Ag2Hg2InV3O12 in Cc, monoclinic was studied in r2SCAN, where its bulk modulus B0 equals 87 GPa.
Within r2SCAN+rVV10, CaY2ThTe6 in P-31m is found to have a bulk modulus B0 of 28 GPa.
KYZn4P4 in P-3m1, trigonal was studied in r2SCAN+rVV10, where its bulk modulus B0 equals 65 GPa.
Within r2SCAN, ScAl(BO3)2 in R-3, rhombohedral is found to have a bulk modulus B0 of 200 GPa.
Rb2Ti6O6N3 in P-31m, trigonal was studied in r2SCAN, where its bulk modulus B0 equals 137 GPa.
Within r2SCAN, Sr2ZrMoO6 in P21/c is found to have a bulk modulus B0 of 168 GPa.
Within r2SCAN+U, La23GdCu7AuO48 in P1, triclinic is found to have a bulk modulus B0 of 127 GPa.
Within r2SCAN, CaYbNi4 in F-43m, cubic is found to have a bulk modulus B0 of 110 GPa.
BiIn3S6 in C2/m, monoclinic was studied in r2SCAN+rVV10, where its bulk modulus B0 equals 35 GPa.
Within r2SCAN, Co3NiCu8 in P3m1, trigonal is found to have a bulk modulus B0 of 176 GPa.
Within r2SCAN+rVV10, CsAgTeSe2 in C2/m, monoclinic is found to have a bulk modulus B0 of 24 GPa.
Within PBEsol, NaNbO3 (sodium niobate) in P-1, triclinic is found to have a bulk modulus B0 of 45 GPa. Experimentally, NaNbO3 (Pbcm) has a bulk modulus of 157.5 GPa (298 K).